Simulation summary

| compound | symmetry | method | remark | energy of mixing from Si4CGe3 and Sn4CGe3 in the Amm2 structure [meV/atom] |
|---|---|---|---|---|
| Sn2Si2CGe3 | Amm2 | PBEsol | doubtful: the cell and its end members may not have kept one structure | 6.053 |